a single Ag adatom on Mo(100) by transition-state theory on PBEsol (remark: the same calculation in r2SCAN+rVV10 missed its lab check on barriers) -> rate per path of hopping in the easiest direction (25 °C) 20000 s⁻¹, rate per path of hopping in the easiest direction (100 °C) 780000 s⁻¹, rate per path of hopping in the easiest direction (250 °C) 5.1e+07 s⁻¹, rate per path of hopping in the easiest direction (400 °C) 5.2e+08 s⁻¹
am-Ga<sub>2</sub>O<sub>3</sub>, O atom (bonded to 3 Ga; 3.86 Å from the defect) at an O vacancy holding one H (charge +1; as H on metal; the missing O was bonded to 3 Ga; nearest metals Ga at 1.9 Å, Ga at 2.0 Å, Ga at 2.4 Å, Ga at 2.8 Å and Ga at 3.6 Å) by r2SCAN (remark: not checked against measurements; a learned potential made the glass; without the cell's charged background, about 0.2 eV higher per unit of positive charge; with the core hole its sign may differ) -> initial-state O 1s binding-energy shift (relative to its element's mean in the defect-free film) 0.44 eV, initial-state O 1s binding-energy shift (relative to the same atom without the defect) -0.02 eV
F-43m GaSb containing 2.7×10²⁰ cm⁻³ of Sn_Ga defects (1.56% of Ga sites), periodic array of neutral dopants, at the undoped r2SCAN+rVV10 lattice, no spin-orbit coupling by TASK on r2SCAN geometries (remark: the same calculation in HSE06 missed its lab check) -> theoretical change in the band gap (undoped host with as many electrons in jellium) -0.001 eV
a-In–Ga–Zn–O with cation ratio In:Ga:Zn = 3:1:1, O atom (bonded to 3 In and 1 Zn; 3.13 Å from the defect) at an O vacancy with one H 2.9 Å away (charge -1; as H on metal; the missing O was bonded to 2 In, 1 Ga and 1 Zn; the metals nearest to the vacant site are In at 1.4 Å, Ga at 1.7 Å, In at 2.5 Å, Zn at 2.5 Å and In at 3.6 Å) by r2SCAN (remark: such values missed their lab check; a learned potential made the glass; metals trap two of the electrons, and in HSE06 such forms are almost never as stable as charge +1) -> quadrupole coupling C_Q of ¹⁷O 2.53 MHz, field-gradient asymmetry η 0.81
initially clean Al(110) surface with O at a coverage of 4.4 × 10¹⁴ cm⁻², recoil ejection of AlO from the surface, kick along the outward normal to the group AlO as a whole with ligands that it shared with its neighbours, which has 1 Al-Al, 3 Al-O and 1 O-Al bonds to the surface and whose Al lies 0.94 Å below the highest atom, 0.90 nm² cell at 0 K by r2SCAN+rVV10 on r2SCAN geometries (remark: the same calculation in r2SCAN missed its lab check on differences between elements' cohesive energies) -> frozen-atom removal energy (to take neutral AlO far away with every atom frozen) 10.56 eV
amorphous In-Ga-Zn oxide (In:Ga:Zn = 1:4:1), O atom (bonded to 1 In, 2 Ga and 1 Zn; 3.81 Å from the defect) at interstitial H (charge -1; as a hydroxyl; nearest metals Ga at 2.3 Å, Ga at 2.4 Å, Ga at 2.6 Å, Ga at 2.7 Å and Ga at 2.8 Å) by r2SCAN (remark: such values missed their lab check; a learned potential made the glass; metals trap two of the electrons, and in HSE06 such forms are almost never as stable as charge +1; includes a lasting rearrangement of the glass) -> quadrupole coupling C_Q of ¹⁷O 3.18 MHz, field-gradient asymmetry η 0.55
diamond-cubic Ge [Fd-3m], Al on Ge's site next to interstitial O, in its lowest form at each charge by DD-r2SCAN -> lowest principal value of the elastic dipole (positive if it expands the crystal) (charge -1, Fermi level at the valence band top) 3.9 eV, middle principal value of the elastic dipole (positive if it expands the crystal) (charge -1, Fermi level at the valence band top) 3.9 eV, highest principal value of the elastic dipole (positive if it expands the crystal) (charge -1, Fermi level at the valence band top) 13.9 eV
amorphous In-Zn oxide (In:Zn = 5:1), O atom (bonded to 3 In and 1 Zn; 3.88 Å from the defect) at an O vacancy with one H 4.1 Å away (charge +1; as H on metal; the missing O was bonded to 4 In; the metals nearest to the vacant site are In at 2.2 Å, In at 2.3 Å, In at 2.5 Å, In at 2.7 Å and Zn at 2.9 Å) by r2SCAN (remark: such values missed their lab check; a learned potential made the glass; the sign means little, as η is near 1) -> quadrupole coupling C_Q of ¹⁷O 2.52 MHz, field-gradient asymmetry η 0.97
near-interfacial O_i defect in an a-HfO<sub>2</sub>/a-InGaZn<sub>4</sub>O<sub>7</sub> stack, 4.0 Å into the amorphous InGaZn4O7 from interface 2, bonded to 1 O at charge +2, bonded to 4 Zn at charge -2 by HSE06 (remark: one site in one model; this method missed its lab check) -> isotropic O-17 hyperfine coupling of the atom with the most spin (charge state +2) -44.2 MHz
bare TiC(100), ordered monolayer of the thiol C6H6S (R-SH → RS* + ½ H2, R = phenyl), 3.57 molecules per nm², 1 per cell by rev-vdW-DF2 -> mean number of bonds to the surface 3 per molecule, bond length from the molecule's S to the surface's C 1.83 Å, mean bond length from the molecule's S to the surface's Ti 2.54 Å
amorphous In-Ga-Zn oxide (In:Ga:Zn = 1:1:2), O atom (bonded to 1 In, 1 Ga and 1 Zn; 3.09 Å from the defect) at an O vacancy with one H 3.4 Å away (charge -1; as H on metal; the missing O was bonded to 1 Ga and 3 Zn; the metals nearest to the vacant site are Zn at 1.5 Å, Ga at 1.6 Å, Zn at 2.8 Å, Zn at 3.3 Å and Zn at 3.4 Å) by HSE06 on r2SCAN geometries (remark: such values missed their lab check; a learned potential made the glass; metals trap two of the electrons, and in HSE06 such forms are almost never as stable as charge +1) -> quadrupole coupling C_Q of ¹⁷O 4.11 MHz
theta-alumina, sulfur interstitial migration, path: the lowest for long-range travel along one line, charge 0 by r2SCAN (remark: not checked against measurements) -> migration barrier at a hydrostatic volume change of -1.5% 0.144 eV, migration barrier at a hydrostatic volume change of +1.5% 0.055 eV, migration barrier at +2% biaxial strain in the (001) plane 0.204 eV, migration barrier at -1% strain under uniaxial stress along [100] 0.079 eV, migration barrier at +1% strain under uniaxial stress along [100] 0.120 eV
(2×1) Si(100) with F on every dimer atom, one each, etch step (*Si)SiF3 → *SiF + SiF2(g) (SiF2 leaving; once the site has reacted with 2 F2; Ge in place of one of the site's Si neighbours), 1.18 nm² cell by RPBE//r2SCAN+rVV10 (remark: r2SCAN+rVV10 missed its lab check on barriers) -> reverse barrier (from the adsorbed products) 0.25 eV
rhombohedral BaTiO3 [R3m], interstitial W by r2SCAN (remark: the spin is unsure; a lower state may be missing; the guest may have taken a host atom's site; this charge state isn't settled) -> local moment on the W atom (charge +5, in its PAW sphere) 0.01 μB, local moment on the W atom (charge +3, in its PAW sphere) -0.04 μB, local moment on the W atom (charge +2, in its PAW sphere) 0.27 μB
bare ZrN(100) surface, ordered monolayer of the carboxylic acid C9H18O2 (R-COOH → RCOO* + ½ H2, R = octyl), 3.18 molecules per nm², 1 per cell by rev-vdW-DF2 (remark: this kind of calculation missed its lab check) -> monolayer thickness (from the uncoated surface's top atom to the molecules', not counting H) 9.0 Å
bare Cu(110) substrate, ordered monolayer of the carboxylic acid C19H38O2 (R-COOH → RCOO* + ½ H2, R = octadecyl) by rev-vdW-DF2 (remark: this kind of calculation missed its lab check) -> packing density with the lowest energy per molecule (out of 3.72, 4.46 and 5.58) 4.46 molecules/nm²
bare Ni(111) substrate, ordered monolayer of the phosphonic acid C11H26NO3P (R-PO(OH)2 → RPO3H* + ½ H2, R = 11-aminoundecyl), 4.81 molecules per nm², 1 per cell by BEEF-vdW on rev-vdW-DF2 geometries (remark: not checked against measurements; uncertain by about 0.2 μB) -> change in the ferromagnetic slab's spin moment on coating 0.2 μB per molecule
amorphous GaZnO_x (Ga/Zn = 2/1), Ga atom (bonded to 4 O; 2.91 Å from the defect) at interstitial H (charge -1; as H on metal; nearest metals Ga at 1.6 Å, Zn at 1.8 Å, Ga at 2.9 Å, Ga at 3.2 Å and Zn at 3.2 Å) by r2SCAN (remark: such values missed their lab check; a learned potential made the glass; usually not the lowest form at this charge) -> quadrupole coupling C_Q of ⁷¹Ga -14.9 MHz, field-gradient asymmetry η 0.67
near-interface Si dangling bond (two C and one O back-bonds) at SiO<sub>2</sub>/3C-SiC(001), 0.8 Å into the 3C-SiC from interface 1, total charge 0, reaction: Si• + H2 → Si-H + H by HISS (remark: one path at one site in one model; may include a change elsewhere in the stack; the reactants have a lower arrangement; the same calculation in HSE06 missed its lab check) -> forward barrier 0.68 eV
HfSiO4 [I41/amd], Pt migration by the interstitial mechanism, path: the lowest for long-range travel along one line, charge +2 by HSE06 (remark: not checked against measurements) -> migration barrier 1.13 eV, migration volume (positive if pressure raises the barrier) 0.4 Å³, slope of the migration barrier with tensile biaxial strain in the (001) plane -40 meV/%, slope of the migration barrier with tensile strain under uniaxial stress along [100] -19 meV/%
4H-silicon carbide, (Sc<sub>Si</sub> + As<sub>Si</sub>) complex, 4H polytype, charge +1, spin 1/2, on the hexagonal site of Si and the quasi-cubic site of Si, about Cs symmetry, nucleus: C with 3 Si at 1.86 to 1.88 Å and 1 Sc at 2.16 Å, with the most spin by HSE06 -> isotropic ¹³C hyperfine coupling a 63.0 MHz, axial ¹³C hyperfine coupling b (A∥ = a + 2b) 54.7 MHz, net spin on the atom (in its Voronoi cell) 0.578 electrons, net s spin on the atom (in its PAW sphere) 0.019 electrons, net p spin on the atom (in its PAW sphere) 0.309 electrons
OH-terminated α-cristobalite SiO<sub>2</sub>(101) bearing 4.9 single Si–OH groups per square nanometer, adsorbed product of the step O-H* + SbI3 → O-SbI2* + HI, coverage 0.61 per nm² by r2SCAN on r2SCAN+rVV10 geometries (remark: the product may have lower forms) -> shift of the vacuum level by the adsorbate (relative to the adsorbate-free surface) 0.03 eV
reaction Mo(N(CH3)2)4* → Mo(CH3NCH2)(N(CH3)2)3* + H* on Si-terminated tetragonal MoSi2(112) precovered with 6.1 Cl per nm², 1.65 nm² cell by harmonic transition-state theory on r2SCAN+rVV10//rev-vdW-DF2 (remark: the same calculation in rev-vdW-DF2 missed its lab check on clean surfaces' barriers; the surface itself rearranges; includes a transfer of charge that depends on the cell, and is probably overstated; the layer rearranges into a higher form than its reference, and a lower one may exist; the search may have missed a lower arrangement of the layer; may include a further rebuilding of the surface; may be too fast, as any rise to the separated fragments isn't counted) -> log10 of the forward rate constant in s⁻¹ (200 °C) -4.3, log10 of the forward rate constant in s⁻¹ (300 °C) -2.2, log10 of the forward rate constant in s⁻¹ (400 °C) -0.8
bare HfO<sub>2</sub>(-111) in the monoclinic phase, reaction Si2H6 → SiH3* + SiH3* (dissociative adsorption), 1.31 nm² cell by r2SCAN+rVV10 (remark: this method missed its lab check on barriers; a barrierless path may exist; a higher saddle may lie on the way) -> activation barrier (from the adsorbed state) 0.60 eV, transition-state energy (relative to the separated reactants) -0.50 eV, reverse barrier 0.98 eV, overall barrier (largest rise from any state to a later one) 0.60 eV
a single Ta adatom on bare RuAl(110) by rev-vdW-DF2 (remark: the same calculation in r2SCAN+rVV10 missed its lab check on metal adatoms) -> adsorption energy from the free atom (negative if bound) -7.604 eV
hexagonal gallium nitride, (Mn<sub>Ga</sub> + F<sub>N</sub>) complex, charge +1, spin 5/2, about Cs symmetry, nucleus: Ga with 4 N at 1.91 to 1.97 Å, 3.2 Å from the atom with the most spin, mean of 2 alike by r2SCAN on HSE06 geometries (remark: the isotropic part lacks core polarization; in a test radical the isotropic part was over 25% off the all-electron value) -> isotropic ⁶⁹Ga hyperfine coupling a 12.8 MHz, axial ⁶⁹Ga hyperfine coupling b (A∥ = a + 2b) 0.77 MHz
adsorbate-free Ir(111), gain peak (mostly the scissor of CH2 bonded to two C) in the infrared difference spectrum (after less before, reacting groups only, field normal to the surface, 20 cm-1 line width) of the step Ru(EtCp)2 → C14H17Ru* + H* (Ru(EtCp)2 dissociates at a C-H bond of an ethyl's CH3), 1.0 nm² cell by r2SCAN+rVV10 (remark: such values missed their lab check in r2SCAN+rVV10; the product may have lower forms) -> harmonic wavenumber 1444 cm-1
Si2Cl6 adsorbed on Si-terminated PtSi(011) (axes b < a < c) precovered with 15.8 Si per nm², 1.58 nm² cell by optB88-vdW//rev-vdW-DF2 (remark: the same calculation in rev-vdW-DF2 missed its lab check on clean surfaces; the search may have missed a lower arrangement of the layer) -> adsorption energy (negative if bound) -0.76 eV, change in adsorption energy from the clean surface (positive if weaker) -0.09 eV
amorphous InZnO_x (In/Zn = 2/1), In atom (bonded to 5 O at 2.08 to 2.28 Å), defect-free, quenched sample 3 by r2SCAN with semicore states (remark: such values missed their lab check, which had only other elements; a learned potential made the glass) -> quadrupole coupling C_Q of ¹¹⁵In 339 MHz
N-decorated Σ3(110) twist GB in bcc-W, interstitial, 4.69 solute atoms per nm² by PBEsol + Landauer transport (remark: the same calculation in r2SCAN missed its lab check on pure metals' clean boundaries; the functionals differ widely on the added resistance; may not be converged) -> specific resistance added to the clean boundary's 0.020 fΩ m², specific resistance 1.37 fΩ m², mean electron reflection probability 54.8 %, Landauer conductance per area 0.4005 ×10¹⁵ S/m²
a-In–Ga–Zn–O with cation ratio In:Ga:Zn = 1:3:2, Ga atom (bonded to 4 O; 3.61 Å from the defect) at an O vacancy (charge 0; the missing O was bonded to 1 In, 1 Ga and 2 Zn; nearest metals In at 1.5 Å, Zn at 1.8 Å, Ga at 2.0 Å, Zn at 2.5 Å and Ga at 3.6 Å) by HSE06 on r2SCAN geometries (remark: such values missed their lab check; a learned potential made the glass) -> quadrupole coupling C_Q of ⁷¹Ga -15.8 MHz
Al on Ti's site in a stack of amorphous ZrO<sub>2</sub> between TiN(001) electrodes with 5.2 more O per nm², in the electrode's outer plane at interface 1, at a site bonded to 5 N + 1 O, 8.6×10¹³ per cm² by LAK (remark: one site in one model; another form of the defect shifts it differently; only its sign was checked against measurements) -> shift of the electron barrier (positive if the effective work function rises) 0.04 eV